When Ta4W4Mo3 in C2/m is calculated with LDA, the calculated energy band gap is 0.00 eV.